Computed values

According to DFT (LDA), Zr substituting for Cu in BaCu2O2 [I41/amd] (1 in 12) (remark: doubtful) has a total magnetic moment per cell of 0.363 μ_B and a maximum local spin moment of 0.188 μ_B.

At the DFT (LDA) level, orthorhombic ordered Co<sub>2</sub>WSi<sub>0.5</sub>Ge<sub>1.5</sub> [Amm2] shows a formation energy from the elements of 0.1 eV atom⁻¹.

At the r²SCAN+rVV10 level, the point defect Sn<sub>W</sub> in 2H-tungsten ditelluride [P6<sub>3</sub>/mmc] (site fraction 1/8) shows a cell parameter a of 3.533 Å, a cell length c of 14.71 Å, an average of the 6 shortest interatomic distances from the doping site of 2.987 Å and a relative variation of the volume per atom of 4.902 %.

According to MS1, the neutral point defect V<sub>Te</sub> (next to 1 Ga and 5 In) in tetragonal In<sub>2</sub>GaTe<sub>2</sub>Se [I4mm] (30-atom supercell, referenced to the pure elements) (remark: doubtful: it includes the strain energy of another functional's geometry) has a defect formation enthalpy ΔH<sub>f</sub> of 1.1 eV.